Calculated properties

1. short-circuited RuAl(110)/Hf0.5Zr0.5O2(001)/RuAl(110) capacitor with a ferroelectric Pca2_1 film, 8 cation planes thick, ordered alloy, CsCl-type RuAl strained to fit the film, abrupt single-domain model, polarization counted from cubic fluorite, with 1/2 H added for each outermost cation at its top interface, polarized toward the top interface, at the interface that the polarization points toward: r2SCAN+rVV10 (remark: not checked against measurements) areal density of O(film)–Ru(electrode) contacts 6.3 per nm², minimum O(film)–Ru(electrode) interatomic distance d_min 2.14 Å, average O(film)–Ru(electrode) contact distance 2.25 Å, areal density of Zr(film)–Ru(electrode) contacts 8.8 per nm², minimum Zr(film)–Ru(electrode) interatomic distance d_min 2.71 Å, average Zr(film)–Ru(electrode) contact distance 3.16 Å